According to PBE+D3(BJ), the CaO (110) surface (6.8 Å film) (remark: doubtful: it includes the strain energy of another functional's geometry) has a surface energy per unit area of 1.75 J/m^2. As measured, CaO (Fm-3m) has a mean surface energy of 1.31 J/m² (heat of solution).
According to PBE+D3(BJ), a neutral vacancy on the selenium sublattice (site 2 of 4) in monoclinic WMo₃S₄Se₄ (#8) (24-atom cell) has a mean outward NN displacement Δr around the defect of -0.061 Å and a largest displacement of a host atom of 0.081 Å.
According to MACE-MPA-0 (machine-learned potential), cubic CsKBi₂O₆ (#225) has a ΔHf of -1.18 eV atom⁻¹.
At the PBEsol+D3(BJ) level, the tetragonal InGa₂Sb₃ (100) surface (#119) (6.6 Å film) (remark: doubtful: it includes the strain energy of another functional's geometry) shows a surface energy per unit area of 0.77 J/m^2.